Simulation summary

When Ag2SiP2 (I-42d) is calculated with HSEsol, the net moment is 0.00 μB per atom. We ran LDA on Ni<sub>2</sub>Te (R-3m, #166) and found that its net moment is 0.00 μB per atom. We ran r2SCAN+U on Li2CoSiO4 (Pc) and found that its net moment is 0.00 μB per atom. We ran PBE on Cu2WS4 (I-42m) and found that its net moment is 0.00 μB per atom. When CoAlCrS<sub>4</sub> (Imma, #74) is calculated with r2SCAN, the net moment is 0.00 μB per atom. We ran r2SCAN on KLaCrOsO<sub>6</sub> (F-43m, #216) and found that its net moment is 0.60 μB per atom. When BaCaGa4O8 (Imm2) is calculated with PBE, the net moment is 0.00 μB per atom. When Te4Se5 (P1) is calculated with r2SCAN+rVV10, the net moment is 0.00 μB per atom. When CaFeC<sub>2</sub> (Amm2, #38) is calculated with r2SCAN, the net moment is 0.00 μB per atom. We ran r2SCAN+rVV10 on Mn5Se2S3 (R3m) and found that its net moment is 0.00 μB per atom. When Co(OH)2 (C2/m) is calculated with r2SCAN+U+rVV10, the net moment is 0.00 μB per atom. We ran r2SCAN+U on Mn<sub>2</sub>CrO<sub>6</sub> (P4<sub>2</sub>/mnm, #136) and found that its net moment is 0.00 μB per atom. We ran r2SCAN on NiCrS<sub>2</sub> (P-3m1, #164) and found that its net moment is 0.50 μB per atom. We ran r2SCAN on PbSiO<sub>4</sub> (I4<sub>1</sub>/amd, #141) and found that its net moment is 0.00 μB per atom. When Mn2Fe2Al (I4/mmm) is calculated with r2SCAN, the net moment is 0.00 μB per atom. We ran PBE on CsCuHfSe3 (Cmcm) and found that its net moment is 0.00 μB per atom.